Calculated properties

Task: estimate the hybrid DFT (HSE06) result for ordered HgTe0.875S0.125 [F-43m, cubic].
Answer: calculated band gap 0.00 eV